DFT results

crystal  case  theory  remark  +1/0 trap level above the InP valence band edge [eV]  thermodynamic transition level (+1/0), energy below the conduction band edge of InP [eV]  defect level (+1/0) above E_V of a-Al2O3 [eV]  (+1/0) charge transition level below the CBM of amorphous Al2O3 [eV]
an O vacancy near the interface of Al2O3 on In-terminated InP(001)  1.1 Å into the amorphous Al2O3 from interface 1, the upper cation-terminated (001) face of InP against Al2O3, at a site bonded to 2 Al + 1 In  HSE06  one site in one model; this method missed its lab check  1.16  0.16  2.82  2.61